gas-phase dissociative ionization e⁻ + HfCpBr3 → HfBr3⁺ + Cp + 2 e⁻
functional: r2SCAN-D4//ωB97X-D3(BJ)
remark: not checked against measurements
thermodynamic threshold energy at 0 K: 11.90 eV

gas-phase ion-pair formation e⁻ + Ta(NtBu)(NEtMe)2 → Ta(NEtMe)2⁺ (rearranged) + NtBu⁻ + e⁻
functional: ωB97M-V//ωB97X-D3(BJ)
remark: not checked against measurements; a ground state's spin is unsure
thermodynamic threshold energy at 0 K: 11.10 eV

the gas-phase dissociative electron attachment e⁻ + Cu(dmap) → Cu⁻ + dmap, dmap: 1-dimethylamino-2-propoxo
functional: r2SCAN-D4//ωB97X-D3(BJ)
remark: not checked against measurements
thermodynamic threshold energy at 0 K: 1.65 eV

dissociative attachment process e + SnF3(NH2) → F + SnF2(NH2)⁻ in the gas phase
functional: r2SCAN-D4//ωB97X-D3(BJ)
remark: not checked against measurements
thermodynamic threshold energy at 0 K: 1.49 eV

the gas-phase dissociative ionization e⁻ + Be(OH)2 → Be(OH) + OH⁺ + 2 e⁻
functional: CCSD(T)//ωB97X-D3(BJ)
remark: not checked against measurements
thermodynamic threshold energy at 0 K: 18.90 eV

ionizing collision of an electron with a free BFCl2 molecule producing BFCl + Cl⁺ + 2e
functional: r2SCAN-D4//ωB97X-D3(BJ)
remark: not checked against measurements
thermodynamic threshold energy at 0 K: 18.07 eV

gas-phase dissociative ionization e⁻ + BH(NEt2) → B(NEt2) + H⁺ + 2 e⁻
functional: r2SCAN-D4//ωB97X-D3(BJ)
remark: not checked against measurements
thermodynamic threshold energy at 0 K: 16.85 eV

the gas-phase dissociative electron attachment e⁻ + SiF3(OSiMe3) → SiF3⁻ + OSiMe3
functional: B2GP-PLYP-D3(BJ)//ωB97X-D3(BJ)
remark: not checked against measurements
thermodynamic threshold energy at 0 K: 4.00 eV